Simulation summary

Task: estimate the r2SCAN result for Ti3Ir2Pt (space group P4/mmm) (+1.2% biaxial strain in the (001) plane) (remark: without LO-TO splitting).
Answer: highest optical phonon frequency at Γ 304 cm^-1

Task: estimate the M06-HF result for ordered Sc0.25Al0.75N (space group Amm2) (-1% biaxial strain in the (010) plane).
Answer: calculated VBM–CBM gap 9.74 eV

Task: estimate the r2SCAN+rVV10 result for Ga2Se2Te (space group R-3m).
Answer: electronic density of states near the Fermi level (within about 0.2 eV) 0.255 states/eV per atom

Q: What does rSCAN give for PbGe13 (space group I-4m2) (remark: doubtful: it includes the strain energy of another functional's geometry)?
A: The E_form is 0.06 eV atom⁻¹.

Q: What does SCAN+rVV10 give for CdCu2GeS2Se2 (space group Fmm2) (-1.2% biaxial strain in the (001) plane)?
A: The calculated Eg^dir is 0.411 eV.

Task: estimate the mBJ result for PbHfO4 (space group Pmmm).
Answer: calculated VBM–CBM gap 1.58 eV

Q: What does r2SCAN give for B6N2P2SbAs (space group P1)?
A: The calculated VBM–CBM gap is 0.95 eV.

Q: What does HSE06 give for W2ZrSi6 (space group C222)?
A: The volume per atom is 14.2 Å3/atom.

Task: estimate the PBEsol result for MgZn2O3 (space group P3m1) (at 20 GPa).
Answer: volume per atom 10.6 Å3/atom

Task: estimate the TM result for ordered Sc0.5Al0.5N (space group Pmc2_1) (+0.75% uniaxial strain along [010]).
Answer: calculated Eg^dir 2.374 eV

Q: What does HISS give for RhAuS2 (space group R-3m)?
A: The elastic constant C13 is 92.12 GPa, the elastic constant C33 is 349.9 GPa, the elastic constant C44 is 23.08 GPa, the Poisson's ratio (Hill) is 0.346, the isotropic aggregate VP is 4.708 km/s and the shear sound speed (polycrystalline) is 2.284 km/s.

Task: estimate the r2SCAN result for Zn4RhSc (space group F-43m) (+2.4% uniaxial strain along [001]).
Answer: lowest optical phonon frequency at Γ (imaginary shown as negative) 93.43 cm^-1

Task: estimate the PET-OMAD-S (machine-learned potential) result for Ga4Al3N7 (space group R3m) (remark: without LO-TO splitting).
Answer: highest optical phonon frequency at Γ 790 cm^-1

Q: What does HSE06 give for SnLi2MgSe3Te (space group Cm) (remark: doubtful)?
A: The hole effective mass (harmonic mean over directions) is 0.847 m0.

Task: estimate the r2SCAN result for Au2PtMg3 (space group P4/mmm).
Answer: resistivity ρ at 300 K 6.8 μΩ-cm

Task: estimate the PBEsol result for InCu3Mg2 (space group Cmmm).
Answer: lowest optical phonon frequency at Γ (imaginary shown as negative) 53.50 cm^-1

Task: estimate the r2SCAN result for SnN2 (space group Pa-3) (remark: doubtful).
Answer: E_form 0.35 eV atom⁻¹

Q: What does rVV10 give for BiHAt2 (space group P6_3/mmc)?
A: The E_form is -0.12 eV atom⁻¹.

Q: What does HISS give for Zn2SnBe2S5 (space group Imm2)?
A: The calculated VBM–CBM gap is 0.87 eV.

Task: estimate the PBEsol result for orthorhombic ZnSiN2 (space group Pna21) (+3.6% shear strain between [001] and [100]) (remark: without LO-TO splitting).
Answer: highest optical phonon frequency at Γ 922 cm^-1

Task: estimate the r2SCAN result for In2ScAlN4 (space group C2/m).
Answer: hole effective mass (harmonic mean over directions) 0.505 m0

Task: estimate the r2SCAN result for ordered Mg0.5Zn0.5Se (space group I-42d).
Answer: hole effective mass (harmonic mean over directions) 0.420 m0

Q: What does r2SCAN give for Ga4SrBa3Si4 (space group P-6m2) (-2.25% uniaxial strain along [0001], other dimensions held) (remark: without LO-TO splitting)?
A: The highest optical phonon frequency at Γ is 356 cm^-1.

Task: estimate the optB88-vdW result for Al3NiRu2 (space group P4/mmm).
Answer: E_form -0.68 eV atom⁻¹